First-principles data

| Crystal | Symmetry | Case | Method | Result |
|---|---|---|---|---|
| Ti2TaSb | P4/mmm | (110) surface, 7.3 Å film | DFT-r2SCAN | average nearest-neighbor distance ⟨d_NN⟩ 2.785 Å; vertical distance between the film's topmost and bottommost nuclei 5.654 Å; minimum nearest-neighbour distance 2.729 Å |
| MoCo2Al | P4/mmm | (110) surface, 9.5 Å film | DFT-r2SCAN | average nearest-neighbor distance ⟨d_NN⟩ 2.439 Å; vertical distance between the film's topmost and bottommost nuclei 8.024 Å; minimum nearest-neighbour distance 2.360 Å |
| AgAuIn | - | thin film exposing the (001) face, t ≈ 9 Å, outermost Au atoms replaced with Ni | DFT-PBEsol | average nearest-neighbor distance ⟨d_NN⟩ 2.547 Å; thickness d from the bottommost to the topmost atom 6.160 Å; d_NN between a substituted site and the rest of the film 2.528 Å |
| (101̄0)-oriented As₂SSc₃ surface | P3̄m1 | 9.8 Å slab | DFT-r2SCAN | average nearest-neighbor distance ⟨d_NN⟩ 2.584 Å; vertical distance between the film's topmost and bottommost nuclei 8.908 Å; minimum nearest-neighbour distance 2.496 Å |